{"formula": "[Ce(HPO4)(H2PO4)(H2O)4](aq)", "case": "distorted pentagonal bipyramidal, doublet, ligand bound by 3 phosphoryl O, protonated at phosphoryl O ×3; ligand, in any protonation state: phosphate", "xc": "B3LYP-D4/C-PCM with no outer waters", "r(O–H) for the most positive H [angstrom]": 0.971, "ZPVE [kJ/mol]": 419.6, "Ce coordination number": 7}
{"formula": "aqueous [Pd(CH2N5)(CH3N5)(OH)(H2O)]", "case": "square planar, singlet, ligand bound by 2 ring N, protonated at ring N; ligand, in any protonation state: 5-aminotetrazolate", "xc": "B3LYP-D4/C-PCM with no outer waters", "r(O–H) for the most positive H [angstrom]": 0.973, "ZPVE [kJ/mol]": 416.5, "Pd coordination number": 4}
{"formula": "aqueous [Zr(C5HF6O2)(OH)3(H2O)]", "case": "distorted octahedral, singlet, ligand bound by 2 carbonyl O; ligand, in any protonation state: hexafluoroacetylacetonate", "xc": "B3LYP-D4/C-PCM with no outer waters", "r(O–H) for the most positive H [angstrom]": 0.971, "ZPVE [kJ/mol]": 327.7, "Zr coordination number": 6}
{"formula": "Hg(C3H2O4)2(H2O)²⁻ (aq)", "case": "distorted seesaw, singlet, ligand bound by 3 carboxyl O; ligand, in any protonation state: malonate", "xc": "B3LYP-D4/C-PCM with no outer waters", "r(O–H) for the most positive H [angstrom]": 0.969, "ZPVE [kJ/mol]": 344.0, "Hg coordination number": 4}
{"formula": "[Ce(C2H3O2)2(H2O)6]²⁺ complex in water", "case": "bicapped square antiprismatic, singlet, ligand bound by 4 carboxyl O; ligand, in any protonation state: acetate", "xc": "B3LYP-D4/C-PCM with no outer waters", "r(O–H) for the most positive H [angstrom]": 0.972, "ZPVE [kJ/mol]": 646.7, "Ce coordination number": 10.0}
{"formula": "Ge(C6H4NO2)(OH)5²⁻ (aq)", "case": "octahedral, singlet, ligand bound by 1 carboxyl O; ligand, in any protonation state: picolinate", "xc": "B3LYP-D4/C-PCM with no outer waters", "r(O–H) for the most positive H [angstrom]": 0.968, "ZPVE [kJ/mol]": 418.1, "Ge coordination number": 6}
{"formula": "[Ce(C2H4NO2)3(H2O)3](aq)", "case": "tricapped trigonal prismatic, doublet, ligand bound by 3 amine N and 3 carboxyl O; ligand, in any protonation state: glycinate", "xc": "B3LYP-D4/C-PCM with no outer waters", "r(O–H) for the most positive H [angstrom]": 0.970, "ZPVE [kJ/mol]": 730.9, "Ce coordination number": 9}
{"formula": "Cu(C10H13N2O8)(H2O)²⁻ (aq)", "case": "distorted tetrahedral, singlet, ligand bound by 1 amine N and 2 carboxyl O, protonated at amine N; ligand, in any protonation state: ethylenediaminetetraacetate", "xc": "B3LYP-D4/C-PCM with no outer waters", "r(O–H) for the most positive H [angstrom]": 0.989, "ZPVE [kJ/mol]": 720.1, "Cu coordination number": 4}
{"formula": "[RuBr(H2O)5]+ in water", "case": "geometry: octahedral, multiplicity: 1", "xc": "B3LYP-D4/C-PCM with no outer waters", "r(O–H) for the most positive H [angstrom]": 0.972, "ZPVE [kJ/mol]": 332.7, "Ru coordination number": 6}
{"formula": "[NiI2(H2O)4](aq)", "case": "spin-1 octahedral complex", "xc": "B3LYP-D4/C-PCM with no outer waters", "r(O–H) for the most positive H [angstrom]": 0.972, "ZPVE [kJ/mol]": 261.1, "Ni coordination number": 6}
{"formula": "aqueous [Sr(C4H4O6)(OH)(H2O)5]⁻", "case": "distorted pentagonal bipyramidal, singlet, ligand bound by 1 carboxyl O, protonated at alcohol O ×2; ligand, in any protonation state: L-tartrate", "xc": "B3LYP-D4/C-PCM with no outer waters", "r(O–H) for the most positive H [angstrom]": 0.970, "ZPVE [kJ/mol]": 575.9, "Sr coordination number": 7}
{"formula": "[Ir(C2H3N3)(OH)(H2O)4]²⁺ complex in water", "case": "octahedral, singlet, ligand bound by 1 ring N, protonated at ring N; ligand, in any protonation state: 1,2,4-triazole", "xc": "B3LYP-D4/C-PCM with no outer waters", "r(O–H) for the most positive H [angstrom]": 0.975, "ZPVE [kJ/mol]": 471.3, "Ir coordination number": 6}
{"formula": "aqueous [Cd(C10H12N2O8)(H2O)]²⁻", "case": "distorted pentagonal bipyramidal, singlet, ligand bound by 2 amine N and 4 carboxyl O; ligand, in any protonation state: ethylenediaminetetraacetate", "xc": "B3LYP-D4/C-PCM with no outer waters", "r(O–H) for the most positive H [angstrom]": 0.970, "ZPVE [kJ/mol]": 681.6, "Cd coordination number": 7}
{"formula": "aqueous [Mn(H2PO4)2(H2O)4]", "case": "octahedral, sextet, ligand bound by 2 phosphoryl O, protonated at phosphoryl O ×4; ligand, in any protonation state: phosphate", "xc": "B3LYP-D4/C-PCM with no outer waters", "r(O–H) for the most positive H [angstrom]": 0.973, "ZPVE [kJ/mol]": 460.0, "Mn coordination number": 6}
{"formula": "triply charged cation [Bi(C3H4N2)2(H2O)6]³⁺ in water", "case": "distorted dodecahedral, singlet, ligand bound by 2 ring N, protonated at ring N ×2; ligand, in any protonation state: pyrazole", "xc": "B3LYP-D4/C-PCM with no outer waters", "r(O–H) for the most positive H [angstrom]": 0.972, "ZPVE [kJ/mol]": 767.1, "Bi coordination number": 8}
{"formula": "SiO(C7H4O3)(OH)2²⁻ (aq)", "case": "tetrahedral, singlet, ligand bound by 1 phenolic O; ligand, in any protonation state: salicylate", "xc": "B3LYP-D4/C-PCM with no outer waters", "r(O–H) for the most positive H [angstrom]": 0.968, "ZPVE [kJ/mol]": 340.0, "Si coordination number": 4}
{"formula": "[Hg(C2H7NO)2]²⁺ complex in water", "case": "roughly seesaw, singlet, ligand bound by 2 alcohol OH and 2 amine N, protonated at coordinated alcohol O ×2; ligand, in any protonation state: ethanolamine", "xc": "B3LYP-D4/C-PCM with no outer waters", "r(O–H) for the most positive H [angstrom]": 0.969, "ZPVE [kJ/mol]": 532.5, "Hg coordination number": 4}